With transition-state theory on optB88-vdW//r2SCAN+rVV10, we obtain for MoCl5 adsorbed on a full inhibitor layer of trimethoxy(propyl)silane (bound by Si(nPr)(OMe)3 + H* → SiC5H13O2* + CH4O; 2.8 per nm²) on a-SiO2 with a surface OH coverage of 4.1 per nm² (1.45 nm² cell) (remark: not checked against measurements; one patch of a glass that a learned potential made; the slab has a lower form; with estimated vibrations) a lg(k_des/s⁻¹), molecular desorption, T = 250 °C of 11.4 and a lg(k_des/s⁻¹), molecular desorption, T = 400 °C of 12.6. With transition-state theory on r2SCAN+rVV10, we obtain for Mo(CO)6 adsorbed on a full inhibitor layer of trimethylamine (bound by NMe3 → C3H8N* + ½ H2; 3.4 per nm²), less one molecule per cell, on pristine W(110) (1.48 nm² cell) (remark: not checked against measurements; with estimated vibrations) a lg(k_des/s⁻¹), molecular desorption, T = 150 °C of 11.5.